We ran r2SCAN on TlSbO3 in R-3 (on the lattice of KSbO3) and found that its mean distance to the nearest neighbour is 2.097 Å and its mean distance from the Tl site to its 6 nearest neighbours is 2.766 Å.